DFT results

* ZnAgMn (P4/nmm), (100) face, slab thickness = 4.2 Å: DFT (LDA) (remark: doubtful: the cell's symmetry or starting geometry may have kept it from a lower structure) net magnetic moment μ 0.1 Bohr magnetons per atom
* Ni$_5$PdFe$_6$ (Cmmm), (010) face, slab thickness = 5.3 Å: HSE12s (remark: doubtful: the cells may be in different spin or electronic states, so their differences needn't come from the stated change) net magnetic moment μ 2.0 Bohr magnetons per atom
* FePd2O6 (P-31m), sheet, 2 layers: DFT-r2SCAN net magnetic moment μ 0.4 Bohr magnetons per atom
* Cu$_5$NiCo (C2/c): DFT-HSE06 net magnetic moment μ 0.4 Bohr magnetons per atom
* Y2CoNi3Si3Ge (P-4m2): optPBE-vdW net magnetic moment μ 0.1 Bohr magnetons per atom
* Ni$_5$Ru (Pmmn), (010) face, slab thickness = 15.0 Å: r2SCAN+rVV10 net magnetic moment μ 0.9 Bohr magnetons per atom
* AlPtFeHf (F$\bar{4}$3m), (110) face, slab thickness = 4.4 Å: DFT-HSE06 net magnetic moment μ 0.4 Bohr magnetons per atom
* MgSc2MnO6 (R-3), (11-20) surface, 7.9 Å film: DFT-r2SCAN net magnetic moment μ 0.3 Bohr magnetons per atom
* MoTa$_2$O$_6$ (C2/m): r2SCAN+D3(BJ)-ATM net magnetic moment μ 0.4 Bohr magnetons per atom
* Pt$_2$Fe (I4/mmm), (001) face, slab thickness = 11.3 Å: MS1 net magnetic moment μ 1.3 Bohr magnetons per atom
* CoMn (P$\bar{3}$m1), (10$\bar{1}$0) face, slab thickness = 6.3 Å: DFT-PBEsol (remark: doubtful) net magnetic moment μ 0.8 Bohr magnetons per atom
* Zr2TiAl (Fm-3m), (110) surface, 7.2 Å film: DFT (LDA) net magnetic moment μ 0.4 Bohr magnetons per atom
* Co$_3$Mn (I4/mmm), (100) face, slab thickness = 3.5 Å: DFT-r2SCAN net magnetic moment μ 2.4 Bohr magnetons per atom
* WCoCaBaO$_6$ (F$\bar{4}$3m): SCAN net magnetic moment μ 0.3 Bohr magnetons per atom
* MnFe4PtNi2 (Cm): DFT (LDA) net magnetic moment μ 1.9 Bohr magnetons per atom
* CoPtCu2 (I4/mmm), (100) surface, 3.6 Å film: AM05 net magnetic moment μ 0.6 Bohr magnetons per atom
* GdCu2In (Fm-3m): DFT-HSE06 net magnetic moment μ 1.8 Bohr magnetons per atom
* Rh$_3$Fe$_5$ (Im$\bar{3}$m): DFT-PBEsol net magnetic moment μ 2.2 Bohr magnetons per atom
* Co3In2O8 (C2/m), (110) surface, 14.8 Å film: r2SCAN+rVV10 net magnetic moment μ 0.2 Bohr magnetons per atom
* NiC$_2$N$_2$Se$_2$ (C2/m): BEEF-vdW net magnetic moment μ 0.3 Bohr magnetons per atom
* Ni$_4$PtFeMn$_2$ (P$\bar{1}$): DFT-r2SCAN (remark: doubtful: it relaxed to a cell whose proportions differ from the given one's by over 8%) net magnetic moment μ 1.7 Bohr magnetons per atom
* Pd$_3$Eu, slab cut parallel to the (111) plane, thickness of about 7 Å, with substitution of the outermost Eu by La: HSE03 net magnetic moment μ 0.6 Bohr magnetons per atom
* AgPd$_6$Fe$_2$ (C2/m), (001) face, slab thickness = 7.6 Å: DFT-PBEsol net magnetic moment μ 1.0 Bohr magnetons per atom
* MoKCsOF$_5$ (Imm2): rMGGAC net magnetic moment μ 0.1 Bohr magnetons per atom